{"compound": "Bi4GaIn3", "space_group": "P-43m, #215", "method": "r2SCAN+rVV10", "density [g/cm³]": 8.02, "energy above competing phases [meV/atom]": 85, "cohesive energy [eV/atom]": 2.59, "states at Fermi level [per eV per atom]": 0.55}
{"compound": "Ti5Tl", "space_group": "Cmmm", "method": "r²SCAN", "density [g/cm³]": 6.78, "energy above competing phases [meV/atom]": 8, "cohesive energy [eV/atom]": 4.29, "states at Fermi level [per eV per atom]": 0.79}
{"compound": "MnNaAs", "space_group": "P4/nmm, #129", "method": "r²SCAN", "density [g/cm³]": 4.13, "energy above competing phases [meV/atom]": -173, "cohesive energy [eV/atom]": 3.07, "lab value": "density 4.09 g/cm³ (Cu2Sb type, measured density)"}
{"compound": "NbSe5", "space_group": "Cmcm", "method": "r2SCAN+D4", "density [g/cm³]": 5.36, "energy above competing phases [meV/atom]": 66, "states at Fermi level [per eV per atom]": 0.24}
{"compound": "beta-PtO2", "space_group": "Pnnm", "method": "r²SCAN", "density [g/cm³]": 11.73, "energy above competing phases [meV/atom]": -171, "cohesive energy [eV/atom]": 4.41, "lab value": "PtO2 (phase not stated): density 10200 kg/m³ (298 K)"}
{"compound": "thortveitite-type Ca2As2O7", "method": "r²SCAN", "density [g/cm³]": 3.59, "energy above competing phases [meV/atom]": 9, "cohesive energy [eV/atom]": 4.98}
{"compound": "Rh5ThP2", "space_group": "Immm, #71", "method": "r²SCAN", "density [g/cm³]": 10.80, "energy above competing phases [meV/atom]": 20, "cohesive energy [eV/atom]": 5.97, "states at Fermi level [per eV per atom]": 0.41}
{"compound": "Co4La8Ba", "space_group": "I4/m, #87", "method": "r²SCAN", "density [g/cm³]": 5.94, "energy above competing phases [meV/atom]": 86, "cohesive energy [eV/atom]": 4.00, "states at Fermi level [per eV per atom]": 0.75}
{"compound": "AgCdGaTe3", "space_group": "I-42d", "method": "r2SCAN+rVV10", "density [g/cm³]": 5.90, "energy above competing phases [meV/atom]": 10, "cohesive energy [eV/atom]": 2.87}
{"compound": "double perovskite WCoBa2O6", "method": "r²SCAN", "density [g/cm³]": 7.66, "energy above competing phases [meV/atom]": -23, "cohesive energy [eV/atom]": 5.99}
{"compound": "CdAgTe4", "space_group": "P21/c, #14", "method": "r²SCAN", "density [g/cm³]": 6.71, "energy above competing phases [meV/atom]": 45, "cohesive energy [eV/atom]": 2.34, "states at Fermi level [per eV per atom]": 0.37}
{"compound": "AlSrSi", "space_group": "P-6m2, #187", "method": "PBEsol", "density [g/cm³]": 3.28, "energy above competing phases [meV/atom]": -33, "states at Fermi level [per eV per atom]": 0.42}
{"compound": "Th2AsON", "space_group": "P3m1, #156", "method": "r²SCAN", "density [g/cm³]": 9.47, "energy above competing phases [meV/atom]": -25, "cohesive energy [eV/atom]": 7.02}
{"compound": "ReYBa2O6", "space_group": "Fm-3m, #225", "method": "r²SCAN", "density [g/cm³]": 7.28, "energy above competing phases [meV/atom]": -24, "cohesive energy [eV/atom]": 6.20, "states at Fermi level [per eV per atom]": 0.40}
{"compound": "BiSrO3", "space_group": "P21/c, #14", "method": "r²SCAN", "density [g/cm³]": 7.39, "energy above competing phases [meV/atom]": -3, "cohesive energy [eV/atom]": 4.52}
{"compound": "BeZnSe2", "space_group": "P-4m2, #115", "method": "r²SCAN", "density [g/cm³]": 4.85, "energy above competing phases [meV/atom]": 26, "cohesive energy [eV/atom]": 3.45}
{"compound": "PtV2C", "space_group": "P63/mmc, #194", "method": "r²SCAN", "density [g/cm³]": 10.96, "energy above competing phases [meV/atom]": 21, "cohesive energy [eV/atom]": 6.30, "states at Fermi level [per eV per atom]": 0.56}
{"compound": "Nb2LuB4", "space_group": "Immm, #71", "method": "r²SCAN", "density [g/cm³]": 8.59, "energy above competing phases [meV/atom]": 37, "cohesive energy [eV/atom]": 6.78, "states at Fermi level [per eV per atom]": 0.22}
{"compound": "Ba2GdNbO6", "space_group": "I4/m", "method": "r²SCAN", "density [g/cm³]": 6.71, "energy above competing phases [meV/atom]": -56, "cohesive energy [eV/atom]": 6.50}
{"compound": "Nb4CuLi3O12", "space_group": "P1, #1", "method": "r²SCAN", "density [g/cm³]": 5.01, "energy above competing phases [meV/atom]": 26, "cohesive energy [eV/atom]": 6.04}
{"compound": "VTi4Ge3", "space_group": "P6322, #182", "method": "r²SCAN", "density [g/cm³]": 6.16, "energy above competing phases [meV/atom]": 6, "cohesive energy [eV/atom]": 5.09, "states at Fermi level [per eV per atom]": 0.55}
{"compound": "Ti3Ba3O8", "space_group": "C2/m, #12", "method": "r²SCAN", "density [g/cm³]": 5.80, "energy above competing phases [meV/atom]": 29, "cohesive energy [eV/atom]": 6.30, "states at Fermi level [per eV per atom]": 0.19}
{"compound": "BaSb", "space_group": "P-62m, #189", "method": "r²SCAN", "density [g/cm³]": 4.92, "energy above competing phases [meV/atom]": -11, "cohesive energy [eV/atom]": 3.53}
{"compound": "Ca2AlTaO6", "space_group": "P21/c", "method": "r²SCAN", "density [g/cm³]": 5.76, "energy above competing phases [meV/atom]": -31, "cohesive energy [eV/atom]": 6.64}